Crystal, Space group, System, Theory, Remark, Result, experiment
TaTi₇N₄, P3m1, -, HSE, -, atomic volume 12.3 Å³ per atom, -
NbCo4Ti5, P4/mmm, on the lattice of NbCo4Al5, r²SCAN, -, net spin moment 0.35 μB/atom, -
LaZn₂GaAl, Imm2, +0.5% (001) biaxial strain, rev-vdW-DF2, -, density of states within about 0.2 eV of the Fermi energy 0.304 states/eV per atom, -
Ca₃Ga₃Si₂SbO₁₄, P321, +1.5% (0001) biaxial strain, SevenNet-l3i5 (machine-learned potential), -, strain-induced change in total energy 2.839 meV per atom; mean biaxial stress (tension positive) 2.321 GPa, -
Sr₂MnBr₆, R3̄, -, r²SCAN+rVV10, -, density 4.098 g/cm^3; ⟨d_NN⟩ 2.775 Å; a 7.409 Å; lattice parameter c 18.15 Å; mean bond length between the Sr site and its 6 nearest neighbours 3.068 Å, -
ScVTa₂O₈, P2, -, r²SCAN, -, density 7.141 g/cm^3; ⟨d_NN⟩ 1.954 Å; a 4.723 Å; b-axis length 5.662 Å; lattice parameter c 5.093 Å; conventional unit-cell parameter β 90.03 deg, -
Ag₂CuSbS₄, I4̄2m, -, r²SCAN, -, formation energy from the elements -0.21 eV atom⁻¹, -
CsNaMnCl₄Br₂, I4̄m2, -, r²SCAN, -, highest spin magnetic moment among all atomic sites 3.131 μB, -
Au₆Cu₅, Immm, -, MACE-MPA-0 (machine-learned potential), -, atomic volume 15.9 Å³ per atom, -
Co₃Ga₂Sn₂, R3̄m, -, PET-OMat-S (machine-learned potential), -, lowest optical phonon frequency at Γ (imaginary shown as negative) 88.01 cm⁻¹, -
Ti₂Ni₃, Cmcm, -, MACE-MPA-0 (machine-learned potential), -, Hill shear modulus 45.71 GPa; isotropic Young's modulus in the Voigt–Reuss–Hill (VRH) scheme 122.5 GPa; Poisson's ratio (Voigt–Reuss–Hill average) 0.340; longitudinal wave velocity of the polycrystalline aggregate 5.193 km/s; transverse acoustic velocity v_T in polycrystalline form 2.556 km/s; Θ_D (elastic) 364.3 K, -
double perovskite Ca₂MnWO₆, -, -, r²SCAN, -, net spin moment 0.50 μB/atom, -
C18H4Cl4N4S4, P-1, at 2 GPa, mBEEF, -, computed lowest direct band-gap energy E_dir 1.465 eV, -
LuInO₃, Cmc2₁, -, r²SCAN, doubtful: it includes the strain energy of another functional's geometry, formation energy from the elements -2.77 eV atom⁻¹, -
orthorhombic barium metasilicate, -, +2.4% (001) biaxial strain, r²SCAN, -, strong-absorption onset (α = 10 μm⁻¹) 6.398 eV; reflectance at 589 nm 6.906 %; refractive index at 589 nm 1.713; extinction coefficient at 589 nm 0.000; refractive index at 193 nm 2.155; extinction coefficient at 193 nm 0.158, unstrained BaSiO3 (P212121): refractive index 1.67
CuAl₃As₂Se₂, P4̄m2, -, r²SCAN, -, computed lowest direct band-gap energy E_dir 1.395 eV, -
InPSTe2, Imm2, at 1 GPa, PET-OMat-S (machine-learned potential), doubtful: it relaxed to a cell whose proportions differ from the given one's by over 8%, atomic volume 25.5 Å³ per atom, -
Pr₂Zr₂O₅S₂, I4/mmm, external pressure of 7.5 GPa, r²SCAN, doubtful: the cell isn't fully relaxed, atomic volume 16.7 Å³ per atom, -
ordered In₀.₆₂₅Ga₀.₃₇₅As, Pmm2, "Pmm2 configuration, 38% heteroatomic pairs", LDA, -, computed band-gap energy 0.00 eV, -
TiNi6Pb, P4/mmm, on the lattice of TiNi6Ge, r²SCAN, -, density of states within about 0.2 eV of the Fermi energy 0.369 states/eV per atom; Hill shear modulus 115.9 GPa; isotropic Young's modulus in the Voigt–Reuss–Hill (VRH) scheme 306.7 GPa; C11 398.8 GPa; C12 237.7 GPa; C13 238.5 GPa, -
SrAu₂GeS₂Se₂, P2₁2₁2, -, M06-2X, -, computed band-gap energy 4.18 eV, -
Zn₃SnSi₂O₈, C2/m, -, HSE, -, mean first-shell distance at the Zn site 2.161 Å, -
ScTa5, P-62m, at 1 GPa, optPBE-vdW, -, density of states within about 0.2 eV of the Fermi energy 1.324 states/eV per atom; enthalpy difference with respect to the Cm structure 58.51 meV per atom, -
CoNi₆Sb, P4/mmm, -, r²SCAN, -, computed band-gap energy 0.00 eV, -
W₂RuCo₂Si₄, P3m1, -, LDA, -, formation energy from the elements -0.32 eV atom⁻¹, -
Ca₃GeO₅, P4̄3m, -1.5% (001) biaxial strain, HSEsol, -, computed lowest direct band-gap energy E_dir 4.058 eV, -
TaWSn2S8, P3m1, -, GGA-PBEsol, -, computed band-gap energy 0.00 eV, -
Li₃TeS₃F, R3m, -, GGA-PBEsol, -, Hill shear modulus 7.85 GPa; isotropic Young's modulus in the Voigt–Reuss–Hill (VRH) scheme 21.29 GPa; C11 55.43 GPa; C12 21.69 GPa; C13 10.50 GPa; C33 35.80 GPa, -
ordered Cd₀.₅Zn₀.₅GeAs₂, I4̄, uniaxial [001] strain of -0.8%, HSE, -, atomic volume 24.0 Å³ per atom, -
4Hb-tantalum diselenide, P6₃/mmc, "-2.4% [112̄0] uniaxial strain, lateral dimensions fixed", rev-vdW-DF2, -, density of states within about 0.4 eV of the Fermi energy 0.538 states/eV per atom; strain-induced change in total energy 5.744 meV per atom; stress along the uniaxial loading direction (positive for tension) -3.746 GPa, -
ordered Ga₀.₈Al₀.₂Sb, Cm, -, PET-MAD-S 1.6 (machine-learned potential), without LO-TO splitting, ω_max(Γ) 320 cm⁻¹, -
MgCd₂Sn₂O₅, Cm, -, GGA-PBEsol, -, formation energy from the elements -1.38 eV atom⁻¹, -